First-principles data

monoclinic cesium mercury iodide CsHg₂I₅ (P2₁/m) | r²SCAN+rVV10 | volume: 42.1 Å³ per atom
tetragonal intermetallic ScHf₂Sn (P4/mmm) | r2SCAN meta-GGA | volume: 21.7 Å³ per atom
orthorhombic intermetallic AcPt₂In₄ (Pnma) | DFT (PBEsol) | volume: 22.3 Å³ per atom
tetragonal magnesium vanadium oxide Mg₃VO₄ (I4/mmm) | r²SCAN+U | volume: 9.5 Å³ per atom
tetragonal intermetallic NiZnAl₄ (P4/mcc) | r2SCAN meta-GGA | volume: 14.7 Å³ per atom
monoclinic ZrSi₂O₆ (C2/c) | r2SCAN meta-GGA | volume: 13.3 Å³ per atom
NaGd2Se3 (Immm) | r2SCAN meta-GGA | volume: 25.1 Å³ per atom
PtZn2Ga (P63/mmc) | r2SCAN meta-GGA | volume: 15.6 Å³ per atom